DFT results

Within DFT (r2SCAN), FeRhPt4 [Amm2] is found to have an electronic DOS in a window of about ±0.2 eV centered on the Fermi energy of 0.801 states/eV per atom, a spin polarization P close to the Fermi level of -22.09 % and a highest spin moment of any atom of 3.504 μ_B.
the W-Co-Al compound WCo<sub>3</sub>Al<sub>2</sub> [P4/mmm, tetragonal] ((001)-plane biaxial strain: +1.5%, cell clamped out of plane) was studied in hybrid DFT (HSE06), where its electronic DOS in a window of about ±0.2 eV centered on the Fermi energy equals 0.170 states/eV per atom, its E<sub>strain</sub> equals 9.474 meV/atom and its ⟨σ<sub>∥</sub>⟩ (tension positive) equals 8.451 GPa.
Within WC, La2Pt2Hg [Immm] is found to have an electronic DOS in a window of about ±0.2 eV centered on the Fermi energy of 0.581 states/eV per atom.
the Sr-Ca-Pt-Zn compound SrCaPt<sub>3</sub>Zn [R3m, rhombohedral] (P = 10 GPa) was studied in AM05, where its electronic DOS in a window of about ±0.2 eV centered on the Fermi energy equals 0.262 states/eV per atom.
Within DFT (r2SCAN), the Mo-Pd compound MoPd<sub>4</sub> [I4/m, tetragonal] ((001) plane strained biaxially by +3%) is found to have an electronic DOS in a window of about ±0.2 eV centered on the Fermi energy of 0.759 states/eV per atom, an E<sub>strain</sub> of 16.12 meV/atom and a ⟨σ<sub>∥</sub>⟩ (tension positive) of 5.381 GPa.
ScIrGa2 [Cmcm] (at 3 GPa) was studied in DFT (LDA), where its electronic DOS in a window of about ±0.2 eV centered on the Fermi energy equals 0.602 states/eV per atom.
Within DFT (PBEsol), NiAuIn [Imma] is found to have an electronic DOS in a window of about ±0.2 eV centered on the Fermi energy of 0.472 states/eV per atom, a G<sub>VRH</sub> of 50.04 GPa, a Young's modulus (Voigt–Reuss–Hill average) of 131.6 GPa, a direction-averaged Drude plasma frequency of 3.208 eV, a (ρλ)_avg over directions of 21.98 10⁻¹⁶ Ω m² and a VRH Poisson's ratio of 0.315.
PdSi<sub>2</sub> (palladium silicide) [I4/mcm, tetragonal] was studied in DFT (LDA), where its electronic DOS in a window of about ±0.2 eV centered on the Fermi energy equals 0.359 states/eV per atom.
Within hybrid DFT (HSE06), As1 Ga2 In1 N2 [P3m1, trigonal] ((10-10)-plane biaxial strain: +3.6%, cell clamped out of plane) is found to have an electronic DOS in a window of about ±0.2 eV centered on the Fermi energy of 0.070 states/eV per atom, an E<sub>strain</sub> of 32.56 meV/atom and a ⟨σ<sub>∥</sub>⟩ (tension positive) of 8.336 GPa.
Within DFT (LDA), the Mg-Ag-Zn compound MgAgZn [I4mm, tetragonal] is found to have an electronic DOS in a window of about ±0.2 eV centered on the Fermi energy of 0.247 states/eV per atom and a Fermi velocity averaged over the Fermi surface of 11.50 10⁵ m/s.
Ce1 H1 S1 [P6<sub>3</sub>/mmc, hexagonal] was studied in PBEsol+SOC, where its electronic DOS in a window of about ±0.2 eV centered on the Fermi energy equals 2.089 states/eV per atom, its highest spin moment of any atom equals 0.794 μ_B and its maximum absolute m<sub>orb</sub> over all atomic sites equals 0.685 μ_B.
Within DFT (r2SCAN), Ta<sub>2</sub>MoN<sub>3</sub> (tantalum molybdenum nitride) [R32, rhombohedral] is found to have an electronic DOS in a window of about ±0.2 eV centered on the Fermi energy of 0.380 states/eV per atom.